Computed values

Task: estimate the hybrid DFT (HSE06) result for Pb4SSe2Te [R3m, rhombohedral].
Answer: lowest optical phonon at the zone centre (negative if imaginary) 15.75 cm⁻¹

Task: estimate the vdW-DF2 result for BeZnB [F-43m].
Answer: bulk modulus 117 GPa

Q: What does hybrid DFT (HSE06) give for AgCuMgSnTe4 [I-4, tetragonal] (+2% uniaxial strain along [001])?
A: The calculated smallest direct gap is 0.863 eV, the energy relative to the unstrained cell is 1.144 meV/atom and the uniaxial stress, positive in tension is 0.592 GPa.

Task: estimate the PBEsol+DMFT result for MgY2Rh2 [Immm, orthorhombic] (at 3 GPa).
Answer: largest lasting moment of a d shell in the paramagnet 0.025 μB, largest instantaneous moment of a d shell 1.123 μB and mass enhancement of the quasiparticles 1.031

Task: estimate the Stillinger-Weber (force field) result for Cd5SeTe4 [Imm2].
Answer: shear modulus (Hill average) 21.51 GPa, Young's modulus (Hill average) 55.57 GPa, Poisson's ratio (Hill average) 0.292, longitudinal speed of sound in a polycrystal 3.533 km/s, transverse speed of sound in a polycrystal 1.916 km/s and elastic Debye temperature 199.2 K

Task: estimate the DFT-LDA result for ScAgTe2 [P-3m1, trigonal].
Answer: volume 24.1 Å³/atom

Task: estimate the SevenNet-0 (machine-learned potential) result for SrRhCoP2 [I-4m2, tetragonal].
Answer: lowest optical phonon at the zone centre (negative if imaginary) 54.48 cm⁻¹

Task: estimate the WC result for TaW4Mo [P-3m1, trigonal].
Answer: density of states within about 0.2 eV of the Fermi level 0.389 states/eV per atom

Task: estimate the PET-MAD-S 1.6 (machine-learned potential) result for Nb2TiC3 [Immm, orthorhombic].
Answer: formation energy -0.84 eV/atom

Task: estimate the HSE12s result for Mg5Y [Cmmm, orthorhombic] (remark: without LO-TO splitting).
Answer: highest zone-center phonon 237 cm-1

Q: What does PBEsol+D3 give for Au2SiS3 [Cmc21]?
A: The hole mass (harmonic mean over directions) is 0.783 m_e.

Task: estimate the GAM result for Hf5Se [C2/m, monoclinic].
Answer: volume 21.5 Å³/atom